## Pt(111) with 0.9×10¹⁴ F/cm² on its terrace, etch step *Pt + *F → PtF(g) (the Pt is an adatom, and takes F from the terrace), 1.07 nm² supercell
RPBE//r²SCAN+rVV10 results
remark: not checked against measurements; another form of the site takes a further ligand with no barrier; its electronic state is in doubt; the open-shell product is less sure
reaction energy (to the separated products): 2.72 eV

## the reaction MoF4* → MoF3* + F* on Mo/Si-terminated tetragonal MoSi2(110)
optB88-vdW//rev-vdW-DF2 results
remark: this method puts whole depositions too far uphill
reaction energy (each species adsorbed separately): 0.10 eV

## reaction chain-C6* → CCCCC* + C* on Si-terminated tetragonal WSi2(112), chain-C6: a chain of bare carbon atoms
optB88-vdW//rev-vdW-DF2 results
remark: not checked against measurements; the surface itself rearranges
reaction energy (each species adsorbed separately): 0.62 eV

## Ti(CH$_{3}$)Cl$_{3}$ + H → TiCl$_{3}$ + CH$_{4}$ reaction with all species adsorbed on N/Ti-terminated TiN(100)
optB88-vdW//rev-vdW-DF2 results
remark: this method puts whole depositions too far uphill
reaction energy (each species adsorbed separately): 0.02 eV

## amorphous HfO$_{2}$ film surface with an areal OH density of 6.7/nm², reaction O-H* + GeH4 → O-GeH3* + H2, surface cell area 1.19 nm²
HSE06-D3(BJ)//r²SCAN+rVV10 results
remark: not checked against measurements; one patch of a glass that a learned potential made
reaction energy (from the separated reactants to the adsorbed products): 0.14 eV
reaction energy (from the separated reactants to the separated products): 0.25 eV
desorption energy of the gaseous product: 0.11 eV

## reaction CCC* → C2* + C* on Si-terminated TiSi(210) (axes b < c < a)
optB88-vdW//rev-vdW-DF2 results
remark: not checked against measurements; the surface itself rearranges
reaction energy (each species adsorbed separately): 0.73 eV

## the reaction AlH(CH3)2F* → Al(CH3)2F* + H* on Al-terminated RuAl(100) precovered with 13.0 F per nm², 1.07 nm² cell
rev-vdW-DF2 results
remark: this method puts whole depositions too far uphill; the surface itself rearranges; the layer rearranges into a higher form than its reference, and a lower one may exist; an adsorbed state may be short-lived
reaction energy (each species adsorbed separately): 0.32 eV

## reaction Mo(N(CH3)2)3* → Mo(N(CH3)2)2* + N(CH3)2* on Mo(110)
optB88-vdW//rev-vdW-DF2 results
remark: this method puts whole depositions too far uphill
reaction energy (each species adsorbed separately): -0.78 eV